First-principles data

DFT-r2SCAN run on Nb5Cd2 (I4/mmm) finished: density = 8.632 g/cm³, mean distance to the nearest neighbour = 2.849 Å, lattice constant a = 3.387 Å, lattice constant c = 23.12 Å, mean distance from the Cd site to its 14 nearest neighbours = 3.178 Å
DFT-HSE06 run on Ba5N2SeS (Cm) finished: density = 4.999 g/cm³, mean distance to the nearest neighbour = 2.718 Å, lattice constant a = 14.38 Å, lattice constant b = 5.506 Å, lattice constant c = 7.940 Å, β of the conventional cell = 119.2 °
DFT-r2SCAN run on TiGeO4 (P-4m2) finished: density = 5.176 g/cm³, mean distance to the nearest neighbour = 1.845 Å, lattice constant a = 3.294 Å, lattice constant c = 5.456 Å, mean distance from the Ti site to its 4 nearest neighbours = 1.851 Å
DFT-r2SCAN run on Fe5Pd6Ge (Immm) finished: density = 9.859 g/cm³, mean distance to the nearest neighbour = 2.611 Å, lattice constant a = 3.877 Å, lattice constant b = 7.406 Å, lattice constant c = 11.62 Å, mean distance from the Pd site to its 12 nearest neighbours = 2.702 Å